When Mg2CdO3 [Immm] is calculated with optB88-vdW, the electron effective mass is 0.25 m_e.

When LiAgAu2Cl8 [P-1] is calculated with DFT (r2SCAN), the electron effective mass is 1.08 m_e.

When Sr2HfSnO6 [I4/m] is calculated with DFT (PBEsol), the electron effective mass is 0.38 m_e.

When Cs4Cu6Te5 [P31m] (+1.6% biaxial strain in the (11-20) plane) is calculated with DFT (PBE), the electron effective mass is 0.52 m_e.

We ran LAK on BaSrZrPbO6 [F-43m] and found that its electron effective mass is 0.37 m_e.

We ran DFT (r2SCAN) on GeMgO2 [P21/m] (constrained to the SnMgO2 lattice) and found that its electron effective mass is 0.56 m_e.

We ran vdW-DF-C09 on InGa3O6 [Cm] (+2.4% biaxial strain parallel to (100)) and found that its electron effective mass is 0.16 m_e.

When Zn2SnGeO6 [R3] is calculated with DFT (PBE), the electron effective mass is 0.19 m_e.